Calculated properties

HSE12s predicts that a free-standing 2D crystal of ZrSnSe4 [P2_1/m] (1 monolayer) has an electron affinity of 5.13 eV.

HSE06 hybrid DFT predicts that Au substituting for Pt (site 1 of 4) in RuPt9Pd2 [P4/mmm] (1 in 18) has a density of states within about 0.4 eV of the Fermi level of 1.021 states/eV per atom.

DFT (PBEsol) gives Pd3In [Pmmn] a density of states within about 0.4 eV of the Fermi level of 0.535 states/eV per atom.

DFT-LDA predicts that Y2RuNi(110) [P4/mmm] (4.7 Å thick) has a work function of 2.94 eV.

DFT (PBEsol) gives K4AgAu3Zr2S8 [C2] a mean electron effective mass of 0.32 electron masses.

HSE03+SOC gives the (110) surface of TaPt2 [I4/mmm] (9.5 Å film) a density of states within about 0.2 eV of the Fermi level of 0.477 states/eV per atom.

DFT (PBEsol) predicts that CdZn4SeTe4(100) [Imm2] (4.3 Å thick) has a surface energy of 0.28 J/m².

HSE06 hybrid DFT predicts that a free-standing 2D crystal of TiCrCl6 has an electron affinity of 4.56 eV.

PET-OMat-S (machine-learned potential) predicts that a free-standing 2D crystal of WReTe4 [P-1] (1 monolayer) (remark: doubtful: it includes the strain energy of another functional's geometry) has a formation energy of -0.08 eV per atom.

DFT-LDA gives Y2ScAu(010) [Imm2] (5.1 Å thick) a work function of 3.44 eV.

HSE06 hybrid DFT gives Ta3AsP2(11-20) [P-6m2] (6.6 Å thick) an ionization potential of 4.53 eV.

DFT (PBEsol) gives the neutral Ta_W defect (site 1 of 2) in Ta3W2N5 [Amm2] (supercell of 50 atoms) a density of states within about 0.4 eV of the Fermi level of 0.323 states/eV per atom.

DFT (PBEsol) predicts that Fe6BSiGe [P-6] has a transverse speed of sound in a polycrystal of 3.533 km/s and an elastic Debye temperature of 533.7 K.

r2SCAN meta-GGA gives the neutral V_Ga defect (site 2 of 7) in Ga7PAs6 [Cm] (supercell of 28 atoms) a theoretical widest gap near the Fermi level of 1.021 eV and a theoretical gap between filled and empty levels of 0.000 eV.

HSE06 hybrid DFT predicts that Mg2Au3Ag4(001) [C2/m] (8.1 Å thick) has a density of states within about 0.2 eV of the Fermi level of 0.300 states/eV per atom.

SOGGA predicts that Sc4Ga2O(100) [I4/mmm] (10.4 Å thick) has a work function of 3.14 eV.

r2SCAN meta-GGA predicts that Sc3Sn [Pm-3m] has a lattice constant a of 4.514 Å, a density of 4.579 g/cm³, a mean distance to the nearest neighbour of 3.192 Å and a mean distance from Sc to its 12 nearest neighbours of 3.192 Å.

DFT (PBEsol) predicts that the (10-11) surface of Ta2Nb5 [R-3m] (7.9 Å film) has a theoretical band gap of 0.00 eV.

r2SCAN meta-GGA gives the (101) surface of Nb5SiAs2 [I4/mcm] (11.4 Å film) a mean distance to the nearest neighbour of 2.620 Å, a distance between the film's outermost nuclei of 10.09 Å and a shortest distance between two atoms of 2.541 Å.

HSE06 hybrid DFT predicts that InAl2NAs2 [P1] has a theoretical band gap of 0.00 eV.

DFT (PBEsol) predicts that the (100) surface of ZrFeNiSi2 [I-4m2] (3.7 Å film) has a surface energy of 2.45 J/m².

DFT (PBEsol) gives the neutral V_Sb defect (site 2 of 4) in In6AlSb7 [I-4m2] (28-atom supercell, referenced to the pure elements) a formation energy of 1.93 eV.

DFT (PBEsol) gives the (100) surface of KIO2F2 [Pca21] (4.1 Å film) a surface energy of 0.17 J/m².

MS-PBEl predicts that a free-standing 2D crystal of Hf5S7Se3 has an ionization potential of 6.10 eV.